## ordered Mg0.25Hg0.25Zn0.5Se (No. 156)
SCAN results
calculated energy gap: 0.69 eV

## VNb3Si2C2 (No. 156), on the lattice of Nb3VGa2C2
optB88-vdW results
calculated energy gap: 0.00 eV

## IrZrP (No. 216)
r²SCAN+D3(BJ)+SOC results
calculated energy gap: 1.11 eV

## GaSc3YN5 (No. 160)
HSE06 results
calculated energy gap: 1.34 eV

## NbTl2RbSe4 (No. 121), at 3 GPa
HSE06 results
calculated energy gap: 2.36 eV

## LaScTa2O8 (C2), -1% biaxial strain in the (100) plane
evGW0@PBEsol results
calculated energy gap: 5.97 eV

## PdNi5B6 (No. 8)
r²SCAN+rVV10 results
calculated energy gap: 0.00 eV

## TiIn2F6 (No. 12), +1.5% shear strain between [001] and [010]
HSE06 results
calculated energy gap: 2.18 eV